DFT results

Formula & Space group & Case & Functional & Remark & Result \\
\hline
monoclinic Pt$_5$Sn & C2/m, monoclinic & (100) facet, film thickness 8.3 Å & HSE06 & - & DOS within ~0.2 eV of E$_F$ 0.648 states/eV per atom \\
hexagonal Co$_2$PdNi & P-6m2, hexagonal & (11-20) facet, film thickness 5.1 Å & PBEsol & - & ⟨d$_{NN}$⟩ 2.385 Å; slab thickness d between the centres of the outermost atoms 4.210 Å; minimum atomic pair distance r$_{min}$ 2.323 Å \\
rhombohedral Co$_3$Ga$_2$Al$_2$ & R-3m, rhombohedral & (10-11) facet, film thickness 10.2 Å & PBEsol & - & net spin moment 0.11 Bohr magnetons per atom \\
tetragonal Nb$_4$SiBi$_2$ & I4/mcm, tetragonal & - & PBEsol & without LO-TO splitting & highest Γ-point phonon frequency 486 1/cm \\